First-principles data

Compound; Space group; System; Theory; Remark; Result
initially pristine α-MoO3(010) with HBr adsorbed at 7.0 nm⁻²; -; reaction HBr(g) → HBr(surface, split or whole), lateral cell area of 1.29 nm²; RPBE//r2SCAN+rVV10; "not checked against measurements; a rebuilt layer, which a real surface needn't reach; the slab may be too thin"; "mean ΔE_rxn from zero up to this coverage -0.10 eV; average reaction energy from 5.4 per nm² to this coverage 0.10 eV"
oxidation of the Ge–Si bond in GeH3-SiH3 (a cluster model of SiGe) by aqueous H2O2 in the presence of F⁻; -; 3 additional explicit water molecules, 1 M preassociated etchant, stepwise oxidation; ωB97M-V/SMD//B3LYP-D4; this method missed its lab check; "ΔE_elec of the reactant complex vs. separated reactants -19.1 kJ/mol; Eel(TS1, Si-F formation) − Eel(separated reactants) 0.1 kJ/mol; electronic energy of the first intermediate relative to the separated reactants (with the bond whole) -6.6 kJ/mol; electronic energy of the second intermediate relative to the separated reactants (with the bond broken and nothing in its place) 6.5 kJ/mol; electronic energy of the third intermediate relative to the separated reactants (with the bond broken and nothing in its place) 4.9 kJ/mol; electronic energy of the fourth transition state relative to the separated reactants (Ge-O forms and O-O breaks) 59.2 kJ/mol"
Σ9 (221)/[1-10] symmetric tilt grain boundary in face-centred cubic Ag; -; laterally clamped tension normal to the boundary at 0 K, bicrystal with 80 sites, least width 5.8 Å, boundary spacing 14 Å, 450 eV energy cutoff, clean bicrystal length as gauge length, tension counted positive; r2SCAN; -; "normal stress at 0% strain -0.1 GPa; normal stress at 3% strain 3.4 GPa; normal stress at 6% strain 5.6 GPa; normal stress at 9% strain 7.5 GPa"
Al2O3(0001) (α phase, clean surface); -; "surface Al atom (bonded to 3 O, and to F of the adsorbate; 0.3 Å above the adsorbate-free surface's top heavy atom; Al-O 1.68 to 1.78 Å, Al-adsorbate F 1.89 Å) beside intact adsorbed SF4, adsorption density 0.73 nm⁻²"; HSE06 ΔSCF on r2SCAN+rVV10 geometries; "its lab check passed, but had no case like this; partly dissociated, with a bond stretched by over 18%; at best metastable, as a reacted form is lower"; Al 2p3/2 binding energy shift relative to the substrate peak 0.85 eV
clean NiAl(110); -; ordered monolayer of the thiol C2H6S (R-SH → RS* + ½ H2, R = ethyl); r2SCAN+rVV10 on rev-vdW-DF2 geometries; this kind of calculation missed its lab check; surface coverage giving the lowest energy per molecule, out of 3.46 and 4.33 3.46 molecules/nm²
h-BN; -; antisite N on the B sublattice, total magnetic moment 0 μB for q = 0 and 1 μB for q = -1; r2SCAN; "the same atoms are lower as another defect; one vibration describes it poorly; such values missed their lab check"; "S (q = 0, from the q = -1 geometry) 32; effective vibrational energy ħΩ of the charge 0 state along the 0/-1 configuration coordinate 60 meV; effective vibrational energy ħΩ of the charge -1 state along the 0/-1 configuration coordinate 35 meV; spectral width of the emission at T = 0 K (h⁺ capture, initial q = -1) 0.53 eV"
an As vacancy near the interface of pseudomorphic In0.5Al0.5As on In0.5Ga0.5As(001); -; 3.7 Å into the In0.5Ga0.5As from interface 1, at a site bonded to 2 Ga + 2 In; TASK; "one site in one model; one charge is only metastable; not converged with the cell's size; the same calculation in HSE06 missed its lab check"; E(-1/-2) − EV, with EV of In0.5Ga0.5As 1.14 eV
GaAs; -; antisite Ga on the As sublattice next to a vacant As site, in the q = -1 charge state; r2SCAN; "such values missed their lab check; one k-point can split like atoms by about 0.3 eV"; "As 3d binding energy shift relative to defect-free bulk in the initial-state approximation (single atom 3.3 Å from the defect centre) -0.27 eV; As 3d binding energy shift relative to defect-free bulk in the initial-state approximation (single atom 3.5 Å from the defect centre) -0.13 eV; As 3d binding energy shift relative to defect-free bulk in the initial-state approximation (single atom 4.4 Å from the defect centre) -0.23 eV; As 3d binding energy shift relative to defect-free bulk in the initial-state approximation (single atom 4.5 Å from the defect centre) -0.36 eV; As 3d binding energy shift relative to defect-free bulk in the initial-state approximation (single atom 5.1 Å from the defect centre) -0.09 eV; As 3d binding energy shift relative to defect-free bulk in the initial-state approximation (single atom 5.2 Å from the defect centre) -0.17 eV"
a shorted capacitor of polar (Pca21) Hf0.5Zr0.5O2 (001) on Ti-ended TiN(111) and under RuAl(110); -; 8 cation planes thick, ordered alloy, rock-salt TiN and CsCl-type RuAl strained to fit the film, abrupt single-domain model, polarization counted from cubic fluorite, polarized away from the top interface; RPBE on r2SCAN+rVV10 geometries; "the same calculation in HSE06 missed its lab check; the film became distorted at an interface"; "n-type SBH (polarization away from the interface) 1.35 eV; electron barrier height for polarization directed toward the interface 0.30 eV; p-type Schottky barrier with polarisation pointing away from the interface 2.76 eV; hole Schottky barrier height with polarization pointing toward the interface 3.80 eV"
a-In-Zn-O (cation ratio In:Zn = 1:5); -; "H atom (neighbours Zn at 1.75 Å (which has 2 O), Zn at 1.87 Å (3 O); nearest O at 2.94 and 3.02 Å) at an O vacancy holding one H (charge 0; as H on metal; the missing O was bonded to 1 In and 3 Zn; nearest metals Zn at 1.7 Å, Zn at 2.0 Å, Zn at 2.2 Å, In at 2.7 Å and Zn at 3.2 Å)"; LAK on r2SCAN geometries; "not checked against measurements; a learned potential made the glass"; "¹H isotropic hyperfine coupling constant 118 MHz; ¹H hyperfine coupling tensor principal component (smallest in magnitude) 115 MHz; principal value of A(¹H) with the second-largest magnitude 116 MHz; ¹H HFCC (largest-magnitude principal component) 123 MHz"
gas-phase dissociative ionization of Mo(CO)5(py) forming the Mo(CO)5⁺ ion and neutral pyridine plus 2 e⁻; -; py: pyridine; PBE0-D3(BJ)//ωB97X-D3(BJ); not checked against measurements; thermodynamic threshold energy at 0 K 9.71 eV
gas-phase insertion pathway from Si(CH3)4 + SiF2 to CH3Si(CH3)2SiF2CH3; -; -; CCSD(T)//ωB97X-D3(BJ); the same calculation in ωB97M-V missed its lab check on activation energies; activation enthalpy ΔH‡ at 298 K for the singlet pathway from isolated reactants 139.7 kJ/mol
otherwise clean InP(111)A-2×2; -; reaction H* + H* → H2(g) (recombinative desorption) at two bonded surface atoms (In-H and P-H), 1.80 nm² cell; rev-vdW-DF2//r2SCAN+rVV10; not checked against measurements; "ΔE_rxn (separated products) -0.04 eV; E_rxn, adsorbed final state, no desorption -0.08 eV; desorption energy E_des (gaseous product) 0.04 eV"
TS3 of aqueous V-O bond cleavage in VO(OH)2-OVO(OH)2 (a V2O5 cluster model) by H2O2 with its O-O bond intact; -; "3 further explicit waters, etchant at 1 mol/L, a path on which the metal first binds the new group; at this point: H transfer"; ωB97M-V/SMD//B3LYP-D4; -; "Wiberg bond order between the central V and the leaving O 0.77; central V atomic charge (IAO) 1.46 e; charge of the departing O atom in the intrinsic atomic orbital basis -0.76 e"
hexagonal La2O3; P-3m1; N on O's site next to Zr on La's site, charge 0, at a 4-fold site of O, C3v symmetry, atom: the defect's N, with 1 Zr, 3 La and 3 O as neighbours; r2SCAN; -; "largest principal self-force constant with all other atoms frozen 21.8 eV/Å²; self-force constant along the middle principal axis with the rest of the lattice frozen 12.1 eV/Å²; on-site force constant along the softest direction (all other atoms fixed) 12.1 eV/Å²"
a-Si:H (10% H, H12Si108 cell); -; reaction Si-H + H2S → Si-SH + H2 of one molecule with one Si-H bond, at one typical 1.49 Å bond, attacked Si bonded to 1 H and 3 Si, leaving H bonded to 1 Si; r2SCAN+rVV10; "barely checked against measurements; a learned potential made the glass; other bonds change too; probably about 0.2 eV too low, to judge by coupled cluster on molecules; includes the molecule's move from another atom, where it may react more easily"; Ea (from the molecule's lowest state next to the bond) 0.54 eV